According to DFT-PBEsol, P21/c ZrO2 with 6.25% of the cations replaced by Bi, charge-balanced by O vacancies at 1.56% site concentration (stress-free, one quasi-random Zr30Bi2O63 cell) (remark: not checked against measurements) has an ε∞ (mean) of 5.43. At the DFT (LDA) level, Ce-doped monoclinic (P21/c) ZrO2 with 12.5% of the cation sites substituted, the dopants filling adjacent cation planes in turn, normal to the polar phase's c axis (stress-free, Zr28Ce4O64 cell) (remark: not checked against measurements) shows an ε∞ (mean) of 5.58. At the DFT (LDA) level, Sn-doped monoclinic ZrO2 (P21/c) with 18.8% of cation sites substituted (stress-free, one quasi-random Zr26Sn6O64 cell) (remark: not checked against measurements) shows an ε∞ (mean) of 5.22. According to DFT (LDA), Al-doped tetragonal (P42/nmc) ZrO2 with Al on 6.25% of cation sites and compensating vacancies on 1.56% of O sites (clamped to the polar phase's (001) plane at +1% biaxial strain, in its own lowest orientation, one quasi-random Zr30Al2O63 cell) (remark: not checked against measurements; the tetragonal cell is distorted, and is tetragonal only on average) has an ε∞ (mean) of 5.33.